Computed values

compound, symmetry, functional, result
La2Cu2Ga, Immm, r²SCAN, number of 4s electrons per gallium atom in filled states 1.2; barycentre of the filled part of the Ga 4s band referenced to the Fermi energy -6.40 eV; number of 4p electrons per gallium atom in filled states 2.5; barycentre of the filled part of the Ga 4p band referenced to the Fermi energy -2.01 eV
GdGaF6, "R-3, #148", r²SCAN, V/N 15 A^3/atom
Ta5Nb6Pt, "Immm, #71", r²SCAN, minimum Ta–Nb interatomic distance 2.81 angstrom; minimum Nb–Pt interatomic distance 2.83 angstrom
ZnMn2Te4, "Fd-3m, #227", r2SCAN+rVV10, number of 5p electrons per tellurium atom in filled states 4.7; barycentre of the filled part of the Te 5p band referenced to the Fermi energy -2.87 eV
Rb2UO2F4, "C2/m, #12", r²SCAN, V/N 18 A^3/atom
PrYbS3, Cmcm, r²SCAN, net moment μ_net not counting the praseodymium 4f electrons 0.00 μB per formula unit
Ba2La2Co4O11, "P2/m, #10", r2SCAN+U, magnetic moment per atom 0.0 Bohr magnetons per atom
Sr2YAlCr2O7, "Ima2, #46", HSE06, calculated bandgap energy 3.1 eV